Computed values

## Zr2PdPtGe2 (space group Pmc21)
MACE-MPA-0 (machine-learned potential) results
remark: without LO-TO splitting
ω_max(Γ): 232 cm^-1

## Cr2Cu2SbS6 (space group C2/m), ferromagnetic alignment
DFT (LDA) results
magnetic moment: 0.45 μB/atom